compound  space group  case  theory  remark  atomic spin population (Voronoi partitioning) [electrons]
4H-SiC  P63mc, No. 186  C-on-Si antisite adjacent to a Si-site vacancy, 4H polytype, charge -1, spin 3/2, on the hexagonal site of Si and the quasi-cubic site of Si, about Cs symmetry, nucleus: Si with 4 C at 1.87 to 1.92 Å, 1.88 Å from the atom with the most spin, mean of 2 alike  DD-PBE0 on HSE06 geometries  -  0.008
diamond cubic Si  -  Ga substitutional adjacent to a Ga substitutional, charge -1, spin 1/2, about D3d symmetry, nucleus: Si with 3 Si at 2.34 to 2.36 Å and 1 Ga at 2.38 Å, 2.38 Å from the atom with the most spin, mean of 6 alike  PBEsol on HSE06 geometries  -  0.028
monoclinic HfO2  -  substitutional Au impurity at the Hf site, charge 0, spin 1/2, about C1 symmetry, nucleus: Hf with 7 O at 2.04 to 2.25 Å, 3.49 Å from the atom with the most spin  PBEsol on HSE06 geometries  this charge is never the stable one  -0.001
β-Si3N4  P63/m, No. 176  substitutional Al impurity at the Si site adjacent to a substitutional C impurity at the Si site, charge 0, spin 1/2, about C1 symmetry, nucleus: Si with 4 N at 1.71 to 1.75 Å, 3.32 Å from the atom with the most spin  PBEsol on HSE06 geometries  -  0.004